DFT results

crystal  space group  system  method  remark  mean distance from H to 6 La neighbours (for the defect's H, 70-site cell, one k-point) [Å]
hexagonal La2O3  P-3m1  vacancy-H pair (V_O–H_i), charge +1, at a 6-fold site of O, D3d symmetry  PBEsol at r2SCAN's lattice  the H fills the vacancy  2.821